Calculated properties

ordered Ga0.5Al0.5N (space group P3m1) was studied in PBEsol, where its low-frequency dielectric constant equals 9.4.
anti-Ruddlesden-Popper Ca4Sb2O (space group I4/mmm) (-0.8% biaxial strain in the (001) plane) was studied in PBEsol (remark: doubtful), where its low-frequency dielectric constant equals 34.5.
Within PBEsol, Cu2AlGaO4 (space group P-3m1) is found to have a low-frequency dielectric constant of 10.0.
HfSnO4 (space group Cmmm) (+3% biaxial strain in (001), no Poisson relaxation) was studied in PBEsol, where its low-frequency dielectric constant equals 20.0.
Within PBE, In2GaAlO6 (space group P-6m2) (+0.8% uniaxial strain along [0001]) is found to have a low-frequency dielectric constant of 12.1.
Within PBEsol, Mg2SnSe3 (space group Immm) (keeping the Mg2SnS3 lattice) (remark: doubtful) is found to have a low-frequency dielectric constant of 33.7.
ordered Mg0.5Zn0.5O (space group Pmn21) (+1.6% biaxial strain in (001), no Poisson relaxation) was studied in PBE, where its low-frequency dielectric constant equals 8.3.
Experiment gives AlAs (F-43m) a static permittivity of 10.1 (zincblende, 300 K). cubic aluminum arsenide was studied in LDA, where its low-frequency dielectric constant equals 11.5.